| formula | system | functional | remark | transition-state energy referenced to the bare neutral site and an isolated H atom [eV] |
|---|---|---|---|---|
| O vacancy near the interface of SiO$_2$ on the polar faces of Al$_{0.25}$Ga$_{0.75}$N | 5.9 Å into the amorphous SiO2 from interface 1, the metal face, (0001), of Al0.25Ga0.75N against SiO2, total charge 0, reaction: among the atoms of Si-Si + a free H atom, a step that forms Si-H | DFT-HSE06 | one path at one site in one model; a more direct path may be much lower; a doubtful saddle; no saddle lies above both ends; not checked against measurements | 0.12 |
| O vacancy near the interface of amorphous SiO$_2$ on single-layer MoS$_2$ | 4.5 Å into the amorphous SiO2 from interface 1, total charge 0, reaction: Si-Si + a free H atom → Si• + H-Si, or a bridge of H | RPBE | one path at one site in one model; may include a change elsewhere in the stack; a doubtful saddle; no saddle lies above both ends; not checked against measurements | 0.27 |